Calculated properties

With r2SCAN meta-GGA, we obtain for an In atom (bonded to 6 O; 2.88 Å from the defect) at interstitial H (charge -1; as H on metal; nearest metals In at 1.9 Å, In at 2.3 Å, In at 2.9 Å, Ga at 3.1 Å and Ga at 3.4 Å) in amorphous In-Ga-Zn-O (In:Ga:Zn = 10:1:1) (remark: not checked against measurements; a learned potential made the glass; usually not the lowest form at this charge; without the cell's charged background, about 0.2 eV higher per unit of positive charge; with the core hole its sign may differ) an initial-state In 1s binding-energy shift (relative to its element's mean in the defect-free film) of 0.24 eV and an initial-state In 1s binding-energy shift (relative to the same atom without the defect) of 0.12 eV.

Calculations on an In atom (neighbours O at 2.05, 2.05, 2.06 and 2.16 Å; nearest metal Zn at 3.24 Å; 3.5 Å from the defect) at an O vacancy (charge +2; the missing O was bonded to 2 In, 1 Ga and 1 Zn; nearest metals Zn at 2.0 Å, In at 2.2 Å, Ga at 2.3 Å, In at 2.6 Å and Zn at 3.1 Å) in amorphous In-Ga-Zn-O (In:Ga:Zn = 4:2:3) with r2SCAN meta-GGA (remark: not checked against measurements; a learned potential made the glass; without the cell's charged background, about 0.2 eV higher per unit of positive charge; with the core hole its sign may differ) yield an initial-state In 1s binding-energy shift (relative to its element's mean in the defect-free film) of 0.76 eV and an initial-state In 1s binding-energy shift (relative to the same atom without the defect) of 0.53 eV.

With r2SCAN meta-GGA, we obtain for an In atom (bonded to 6 O; 3.72 Å from the defect) at interstitial H (charge +1; as a hydroxyl; nearest metals Ga at 2.5 Å, Ga at 2.5 Å, Ga at 2.7 Å, Ga at 2.7 Å and Ga at 2.8 Å) in amorphous In-Ga-Zn-O (In:Ga:Zn = 1:4:1) (remark: not checked against measurements; a learned potential made the glass; without the cell's charged background, about 0.2 eV higher per unit of positive charge; with the core hole its sign may differ) an initial-state In 1s binding-energy shift (relative to its element's mean in the defect-free film) of 0.18 eV and an initial-state In 1s binding-energy shift (relative to the same atom without the defect) of 0.06 eV.

Calculations on an In atom (bonded to 6 O; 3.59 Å from the defect) at an O vacancy holding two H (charge +2; as one H on metal and a hydroxyl; the missing O was bonded to 2 In and 2 Zn; nearest metals Zn at 1.8 Å, Zn at 2.3 Å, In at 2.5 Å, In at 2.6 Å and Zn at 2.8 Å) in amorphous indium-zinc oxide (1:3 In:Zn) with r2SCAN meta-GGA (remark: not checked against measurements; a learned potential made the glass; without the cell's charged background, about 0.2 eV higher per unit of positive charge; with the core hole its sign may differ) yield an initial-state In 1s binding-energy shift (relative to its element's mean in the defect-free film) of 0.05 eV and an initial-state In 1s binding-energy shift (relative to the same atom without the defect) of 0.06 eV.